Computed values

[r2SCAN+rVV10] CTl₄Cl₆O (space group R3m): formation energy per atom = -0.82 eV atom⁻¹
[PBEsol] K₂LaSbTe₃S (space group Pm): formation energy per atom = -1.05 eV atom⁻¹
[RPA@r2SCAN] Au₂PbSb (space group P4/mmm): formation energy per atom = 0.02 eV atom⁻¹
[PET-OMat-S (machine-learned potential)] MnRu₅Si₄ (space group P4/mmm) (remark: not the ground state): formation energy per atom = -0.53 eV atom⁻¹
[SevenNet-0 (machine-learned potential)] Mg₂FeTaN₄ (space group P2/m) (remark: not the ground state): formation energy per atom = -0.74 eV atom⁻¹
[BEEF-vdW] BaCa₂Sn (space group Cmcm) (remark: doubtful: it includes the strain energy of another functional's geometry): formation energy per atom = -0.45 eV atom⁻¹
[MACE-MPA-0 (machine-learned potential)] HfMo2C2 (space group R-3m): formation energy per atom = -0.45 eV atom⁻¹
[PET-OMat-S (machine-learned potential)] Zr₅Rh₄Co (space group P4/mmm): formation energy per atom = -0.67 eV atom⁻¹
[MACE-MPA-0 (machine-learned potential)] LaSn (space group Pm3̄m): formation energy per atom = -0.68 eV atom⁻¹
[r2SCAN] CrPt₅ (space group Cmmm) (remark: doubtful: it includes the strain energy of another functional's geometry): formation energy per atom = -0.23 eV atom⁻¹
[PBEsol+D3(BJ)] Mg2SnGeO4 (space group Cm) (remark: doubtful: it includes the strain energy of another functional's geometry): formation energy per atom = -1.82 eV atom⁻¹
[SevenNet-0 (machine-learned potential)] CoPd₃Fe₃ (space group R3m): formation energy per atom = 0.02 eV atom⁻¹
[PBEsol] Mn₃Pd₄ (space group C2/m) (remark: not the ground state): formation energy per atom = -0.01 eV atom⁻¹
[PET-OMAD-S (machine-learned potential)] ZnWSe₄ (space group P2/c): formation energy per atom = -0.20 eV atom⁻¹
[HSE06] AgCu (space group P4/mmm) (remark: doubtful: it includes the strain energy of another functional's geometry): formation energy per atom = 0.10 eV atom⁻¹
[HSE06] Cs₃KAg₂Sb₂ (space group Pm): formation energy per atom = -0.45 eV atom⁻¹
[HSE06] Bi4P3Se (space group Pm) (remark: doubtful: it relaxed to a cell whose proportions differ from the given one's by over 8%): formation energy per atom = 0.06 eV atom⁻¹
[r2SCAN+rVV10] Zr₄S₂Se₅Te (space group P3m1) (remark: doubtful: it includes the strain energy of another functional's geometry): formation energy per atom = -1.57 eV atom⁻¹
[PBEsol] B2 MnRh: formation energy per atom = -0.09 eV atom⁻¹
[PBEsol] Zn₅In₂S₈ (space group I4̄m2): formation energy per atom = -0.72 eV atom⁻¹
[MACE-MPA-0 (machine-learned potential)] KRbSn₂O₃ (space group R3̄m): formation energy per atom = -1.55 eV atom⁻¹
[PET-MAD-S 1.6 (machine-learned potential)] MgHg₂SSe₂ (space group Cmc2₁): formation energy per atom = -0.68 eV atom⁻¹
[r2SCAN] Co₃In₂B₂ (space group Cmmm) (remark: doubtful): formation energy per atom = 0.05 eV atom⁻¹
[r2SCAN+D3(BJ)] Ti₄V₅ (space group I4/mmm) (remark: doubtful: it includes the strain energy of another functional's geometry): formation energy per atom = 0.10 eV atom⁻¹